Mg2GeSiN4 (space group I-4, no. 82) | PET-OMat-S (machine-learned potential) | formation energy -0.90 eV/atom
Rb3Cl2Br (space group P-3m1, no. 164) | DFT-HSE06 | formation energy -2.01 eV/atom
SnC2N2Te2 (space group P-1, no. 2) | rev-vdW-DF2 (remark: doubtful: it includes the strain energy of another functional's geometry) | formation energy 0.38 eV/atom
TaTi2Ge6 (space group C222, no. 21) | DFT-HSE06 | formation energy -0.39 eV/atom
Al3In3N5Sb (space group Cm, no. 8) | DFT-r2SCAN | formation energy -0.49 eV/atom
Cd8S7Se (space group P3m1) | PET-MAD-S 1.6 (machine-learned potential) | formation energy -0.82 eV/atom
WVRh6 (space group P-6m2) | vdW-DF2 (remark: doubtful: it includes the strain energy of another functional's geometry) | formation energy -0.19 eV/atom
Ba3BiO (space group Pm-3m) | revTPSS (remark: doubtful: it includes the strain energy of another functional's geometry) | formation energy -1.58 eV/atom
chalcopyrite BeSiAs2 | DFT (LDA) | formation energy -0.21 eV/atom
InNa2Gd3S6 (space group C2/m, no. 12) | DFT-PBEsol | formation energy -1.71 eV/atom
RhCdTlI6 (space group P312, no. 149) | DFT-HSE06 | formation energy -0.66 eV/atom
Ta2W2Mo (space group C2/m) | DFT (LDA) | formation energy -0.10 eV/atom
CuAuSr2As2 (space group P-6m2, no. 187) | TM | formation energy -0.83 eV/atom
Cs2BaMnBr6 (space group P-3m1) | DFT (LDA) (remark: doubtful: it includes the strain energy of another functional's geometry) | formation energy -1.97 eV/atom
MnCaS2O8 (space group C2/m, no. 12) | r²SCAN+rVV10 | formation energy -2.11 eV/atom
HfNbV2C4 (space group P2/m) | optB88-vdW (remark: doubtful: it includes the strain energy of another functional's geometry) | formation energy -0.69 eV/atom